Calculated properties

Crystal; Symmetry; Case; Method; Remark; Result
gaseous BrNO; -; name: nitrosyl bromide; ωB97X-D3(BJ); -; "nitrogen–oxygen distance 1.129 angstrom; nitrogen–bromine distance 2.098 angstrom; Br–N–O valence angle 114 °"
isolated neutral V–Au atom pair; -; most stable electronic state found, E = 0 for the dissociated atoms; scalar-relativistic r2SCAN; "not checked against measurements; r2SCAN's free V atom has a configuration that isn't the lowest in CCSD(T)"; "interaction potential at an internuclear distance of 1.6 Å 8.660 eV; interaction potential at an internuclear distance of 1.8 Å 1.793 eV; interaction potential at an internuclear distance of 2 Å -1.197 eV; interaction potential at an internuclear distance of 2.2 Å -2.433 eV"
gas-phase dissociative electron attachment e⁻ + GeCl3(OSiMe3) → GeCl2(OSiMe3)⁻ + Cl; -; -; B2GP-PLYP-D3(BJ)//ωB97X-D3(BJ); not checked against measurements; 0 K thermochemical threshold energy 0.32 eV
Ga dangling bond (backed by two As and one O) with Mg in place of the Ga near the interface of Al2O3 on Ga-terminated GaAs(001); -; interface 1 (cation-terminated upper (001) face of GaAs under Al2O3), 0.7 Å into GaAs; HSE06; "one site in one model; the defect moves or rebonds away from this site; a hybrid's energy for a metal is a doubtful reference; not checked against measurements"; passivation reaction energy (negative if exothermic) exchanging atoms with hcp Mg and α-Ga (Fermi level at mid-gap of GaAs) -1.76 eV
a-In–Ga–Zn–O with cation ratio In:Ga:Zn = 10:1:1; -; "O atom (bonded to 3 In and 1 Zn; to 3 In without the defect; 2.09 Å from the defect) at an O vacancy holding two H (charge 0; as two H on metals; the missing O was bonded to 3 In and 1 Zn; nearest metals In at 2.1 Å, In at 2.2 Å, Zn at 2.3 Å, In at 3.1 Å and In at 3.2 Å)"; HSE06 on r2SCAN geometries; "such values missed their lab check; a learned potential made the glass"; ¹⁷O NMR quadrupolar coupling parameter C_Q 2.29 MHz
attack of HF(aq) that breaks the Si–N bond of Si(NH2)3-NHSi(OH)3 (a cluster representing silicon nitride); -; 1 M etchant, 3 more waters treated explicitly, associative channel; LC-ωPBE-D3(BJ)/SMD//B3LYP-D4; this method missed its lab check; "complexation free energy at 25 °C (reactant complex minus separated reactants) -16.0 kJ/mol; free energy of the Si–F bond-forming transition state TS1 relative to the isolated reactants at 25 °C 5.7 kJ/mol; Gibbs free energy of the first intermediate (adduct) relative to the separated reactants at 25 °C -46.2 kJ/mol; G_rel of the 2nd TS (H transfer, 25 °C, reference: reactants at infinite separation) -10.4 kJ/mol; free energy of intermediate 2 (an adduct) with respect to the isolated reactants at 25 °C -34.9 kJ/mol; Gibbs free energy of TS3 (H transfer) relative to the separated reactants at 25 °C -11.3 kJ/mol"
hexagonal Ru; P63/mmc, No. 194; unsupported 1.07-nm-thick nanosheet with (0001) faces, made, 5 atomic planes, ordered array of 7.9 O adatoms per nm² on the upper surface, at 300 K, current flow in the [11-20] direction, resolved by projecting onto atom-centered spheres; r2SCAN; -; "ballistic conductance fraction on the O adatoms 1.3 %; fraction of the ballistic conductance carried by layer 1 from the top 22.3 %; fraction of the ballistic conductance carried by layer 2 from the top 18.8 %; fraction of the ballistic conductance carried by layer 3 from the top 16.7 %; fraction of the ballistic conductance carried by layer 4 from the top 16.9 %; fraction of the ballistic conductance carried by layer 5 from the top 23.9 %"
H-terminated Ge(111) (one H per surface Ge atom); -; etch step (*Ge)3GeH + HF(g) + NH3(g) → (*Ge)3GeF + H2(g) + NH3(g) (HF replacing H, with NH3 as the proton's relay), 1.25 nm² surface cell; HSE06-D3(BJ)//r2SCAN+rVV10 with a ωB97M-V cluster correction; r2SCAN+rVV10 missed its lab check on barriers; "forward barrier from the adsorbed state 1.51 eV; TS energy relative to isolated reactants 0.74 eV; reverse activation energy relative to the adsorbed products 1.32 eV"
amorphous SiO2 with 4.1 OH per 100 Å² of surface; -; "reaction O-[C4H12NSi]* + Ru(dmpd)2 → O-Ru(dmpd)* + [C4H12NSi]dmpd (Ru(dmpd)2 = bis(2,4-dimethylpentadienyl)ruthenium) at a full inhibitor layer of bis(dimethylamino)dimethylsilane (bound by SiMe2(NMe2)2 + H* → SiC4H12N* + C2H7N; 2.1 per nm²), supercell area 1.45 nm², p_gas = 10 Pa"; transition-state theory on ωB97M-V//r2SCAN+rVV10; "not checked against measurements; a higher saddle may lie on the way; a spectator ligand has slipped on or left its metal; one patch of a glass that a learned potential made; the slab has a lower form; with estimated vibrations"; "log10 of the site-normalized net reaction rate in s⁻¹ at 150 °C, with competing channels neglected -46.8; log10 of the site-normalized net reaction rate in s⁻¹ at 250 °C, with competing channels neglected -38.2; log10 of the site-normalized net reaction rate in s⁻¹ at 350 °C, with competing channels neglected -32.3"
a-In-Ga-Zn-O (In:Ga:Zn = 1:3:6) containing an O_i defect; -; at a site where it rests at charge 0 as a peroxide ion, with O bonded to Zn at 2.04 Å, In at 2.27 Å, Zn at 2.34 Å, and O bonded to Zn at 1.99 Å, Zn at 2.12 Å, Fermi level at the conduction band minimum, against ½O2; HISS; "a learned potential made the glass; not checked against measurements, and a related check on crystals missed; one site in one model"; "E_f (q = 0) 0.85 eV; E_f (q = -2) -2.12 eV"
Ga-Zn-O in the amorphous phase (Ga:Zn at. ratio 2:1); -; "Ga atom (bonded to 4 O; 3.59 Å from the defect) at interstitial H (charge -1; as a hydroxyl; nearest metals Ga at 2.5 Å, Ga at 2.5 Å, Zn at 2.6 Å, Zn at 2.7 Å and Ga at 3.1 Å)"; LAK on r2SCAN geometries; "such values missed their lab check; a learned potential made the glass; metals trap two of the electrons, and in HSE06 such forms are almost never as stable as charge +1; includes a lasting rearrangement of the glass"; gallium-71 quadrupolar coupling C_Q -14.0 MHz
perovskite modification of NdScO3; -; space group Pnma, zero stress, pseudocubic axes with a ≤ b ≤ c; PBEsol; not checked against measurements; "average bond angle at the anions bridging octahedra 145.2 °; maximum angular distortion of the unit cell from 90° 2.3 °"
bare Rh(111); -; "reaction BuSH → C4H9S* + H* (by C-H scission; BuSH = butanethiol), 0.99 nm² cell"; RPBE//r2SCAN+rVV10; "r2SCAN+rVV10 missed its lab check on barriers; a lower path may exist; its electronic state is in doubt; r2SCAN+rVV10's magnetism here may be an artefact"; "activation energy Ea referenced to the adsorbed state 0.98 eV; ETS relative to the separated reactants 0.66 eV"
appearance of N⁺ from gaseous NCO under electron impact (co-products: CO + 2 e⁻); -; parent molecule: the neutral radical of the isocyanato ligand; r2SCAN-D4//ωB97X-D3(BJ); not checked against measurements; 0 K thermochemical threshold energy 17.68 eV
free-standing 2H-MoS2 monolayer with an Pd interstitial inside the layer; -; -; rev-vdW-DF2; "the same atoms are lower as another defect; such values missed their lab check"; "(2+/+) thermodynamic transition level above the valence band edge -0.34 eV; (2+/+) thermodynamic transition level below the conduction band edge 2.07 eV; Fermi-level position of the +2/+1 charge-state transition, with the vacuum level as zero -6.50 eV; (+/0) thermodynamic transition level above the valence band edge 0.64 eV; (+/0) thermodynamic transition level below the conduction band edge 1.08 eV; Fermi-level position of the +1/0 charge-state transition, with the vacuum level as zero -5.52 eV"
the reaction CHC* → C2* + H* on Co/Si-terminated CoSi(100) precovered with 13.7 Si per nm²; -; 1.17 nm² cell; harmonic transition-state theory on RPBE//rev-vdW-DF2; -; "log₁₀ of the forward rate constant kf (s⁻¹) at 200 °C -6.0; log₁₀ of the forward rate constant kf (s⁻¹) at 300 °C -2.6; log₁₀ of the forward rate constant kf (s⁻¹) at 400 °C -0.2"
the (311) twin boundary in C11b MoSi2; -; -; PBEsol + Landauer transport; "the same calculation in r2SCAN missed its lab check on pure metals' clean boundaries; sensitive to the cell, as the crystal has few channels"; "area-specific resistance 12.4 fΩ m²; R̄ 60.7 %; Landauer conductance divided by cross-sectional area 0.04913 ×10¹⁵ S/m²"
threefold-coordinated N with a dangling bond (bonded to two Si and one Ga) near Si3N4/GaN interfaces on polar GaN faces; -; GaN(0001)/a-Si3N4, Ga face, interface 1, distance 1.1 Å into a-Si3N4; HISS; "one site in one model; shallow levels aren't counted"; "preferred charge state in the p-type limit (Fermi level at the GaN VBM) 1 e; equilibrium charge state with EF at the conduction band edge of GaN -1 e"
silicon dangling bond with two Si neighbors and one O neighbor, near the interface between Si(001) and Al2O3; -; 0.6 Å into the Si from interface 2, the lower (001) face of Si against Al2O3, total charge 0, reaction: Si-H → bare Si + H in a nearby bond; r2SCAN; "one path at one site in one model; the same calculation in HSE06 missed its lab check"; "ΔE‡ (forward) 2.64 eV; barrier height for the reverse reaction 0.61 eV; ΔE_rxn 2.03 eV"
attack of HF(aq) that breaks the Si–N bond of Si(NHSiH3)2(OH)-NHSiH3 (a cluster representing silicon nitride); -; 3 additional explicit waters, etchant concentration 1 mol/L, associative mechanism, alternative to the lowest-energy path located; PBE0-D3(BJ)/SMD//B3LYP-D4; "this method missed its lab check; ωB97M-V's Si-N barriers are far below those from measured etch rates"; maximum Gibbs energy rise from the reactants or any minimum to a later transition state at 25 °C 58.4 kJ/mol
gaseous Co(allyl)(CO)⁻; -; doublet, anion of: (allyl)(carbonyl)cobalt; ωB97X-D3(BJ); -; "Hirshfeld charge q(Co) -0.09 e; allyl Hirshfeld charge -0.52 e; carbonyl ligand Hirshfeld charge q(CO) -0.38 e; spin population (Hirshfeld) of the cobalt atom 1.26; Hirshfeld spin population on the allyl ligand 0.00; Hirshfeld fragment spin population ρ_spin of the carbonyl ligand -0.26"
amorphous InGaZnO4 (cooled at 3 K/ps); -; "In atom (with a share of the trapped electrons; neighbours O at 2.13, 2.14, 2.16, 2.32 and 2.38 Å; nearest metal In at 2.95 Å; 2.51 Å from the defect) at interstitial H (charge -1; as a hydroxyl; nearest metals In at 2.5 Å, Zn at 2.6 Å, In at 2.6 Å, Ga at 2.8 Å and Zn at 2.8 Å)"; LAK on r2SCAN geometries; "such values missed their lab check, which had only other elements; a learned potential made the glass; it may ionize in a larger cell; metals trap two of the electrons, and in HSE06 such forms are almost never as stable as charge +1"; "C_Q(¹¹⁵In) 268 MHz; EFG asymmetry parameter η 0.62"
a-In-Ga-Zn-O (In:Ga:Zn = 4:1:1) containing an O_i defect; -; at a site where it rests at charge 0 as a peroxide ion, with O bonded to In at 2.16 Å, In at 2.18 Å, and O bonded to Zn at 2.07 Å, In at 2.32 Å, In at 2.40 Å, Fermi level at the conduction band minimum, against ½O2; HSE06 (relaxed in HSE06); "a learned potential made the glass; not checked against measurements, and a related check on crystals missed; one site in one model"; "E_f (q = 0) 0.72 eV; E_f (q = -1) 0.20 eV; E_f (q = -2) -1.18 eV"
CH3C(CH3)OH adsorbate on Mo(110); -; -; RPBE//rev-vdW-DF2; the same calculation in rev-vdW-DF2 missed its lab check; formation energy relative to CH4(g), H2O(g) and H2(g) 3.22 eV
c-Si; -; Zn–Ge complex (Zn(Si)–Ge(Si)), charge 0, spin 1, about Cs symmetry, nucleus: Si with 3 Si at 2.33 to 2.35 Å and 1 Zn at 2.44 Å, 3.92 Å from the atom with the most spin, mean of 2 alike; DD-PBE0 on HSE06 geometries; the ground state is unsure; site spin magnetisation (Voronoi-cell integration) 0.193 electrons
a-In–Ga–Zn–O with cation ratio In:Ga:Zn = 2:1:1; -; "Ga atom (bonded to 5 O; 3.37 Å from the defect) at an O vacancy holding one H (charge -1; as H on metal; the missing O was bonded to 1 Ga and 2 Zn; nearest metals Zn at 1.6 Å, Ga at 1.6 Å, Zn at 2.2 Å, Zn at 2.6 Å and In at 3.3 Å)"; HSE06 on r2SCAN geometries; "such values missed their lab check; a learned potential made the glass; the structure isn't a minimum in HSE06; it may ionize in a larger cell; metals trap two of the electrons, and in HSE06 such forms are almost never as stable as charge +1"; gallium-71 quadrupolar coupling C_Q 14.5 MHz
dissociation of gaseous AlCl2(OCH2CF3)⁻ into AlCl2 and OCH2CF3⁻; -; -; ωB97M-V//ωB97X-D3(BJ); not checked against measurements; ΔE of dissociation at 0 K 3.68 eV
gaseous Si(NMe2)3(NiPr2); -; -; PBE0-D3(BJ); -; "dipole moment μ 0.29 D; HOMO level -5.77 eV; calculated frontier orbital energy gap 5.53 eV; ZPE 1171.7 kJ/mol; standard molar entropy S°_m(298 K) 654 J/(mol K); calculated harmonic wavenumber of the strongest IR absorption band 2975 cm-1"
the gas-phase reaction Sb(OtBu)3 + NH3 → Sb(NH2)(OtBu)2 + tBuOH; -; -; PBE0-D3(BJ); -; "imaginary frequency of the transition state (absolute value) 894 cm-1; d(N-H) of the breaking bond in the transition state 1.201 angstrom; d(Sb-O) of the breaking bond in the transition state 2.329 angstrom; transition-state O-H bond length (bond being formed) 1.286 angstrom; transition-state Sb-N bond length (bond being formed) 2.145 angstrom"
single Pt atom adsorbed on a suspended 2H-WSe2 monolayer; -; -; HSE06; "a hybrid suits the metal reservoir poorly; not checked against measurements"; formation energy of the neutral defect relative to bulk fcc Pt 2.92 eV
shorted metal-ferroelectric-metal structure of Pca2_1 ZrO2(001) with Mo(110) as top and bottom electrodes; -; film thickness 6 cation planes, BCC Mo electrodes strained to the film, sharp interfaces, single domain, cubic fluorite reference for P; r2SCAN+rVV10; "not checked against measurements; the film is so thin that its interfaces distort its middle"; bulk-normalized out-of-plane polarization at the film's midplane 97 %
isolated HfO2(111) slab of 5 cation planes built from the cubic P-43m phase; -; NH substituted for O on both faces, 2 per face per 44 Å² cell; r2SCAN+rVV10; "not checked against measurements; the film left that phase as it relaxed, and what it became depends on the search"; "slab excess energy over the bulk crystal and isolated NH3 and H2O at 0 K, divided by the combined area of both faces 2.123 J m⁻²; ΔE vs. bulk m-phase (P21/c) and free NH3 and H2O at 0 K 740.6 meV per cation"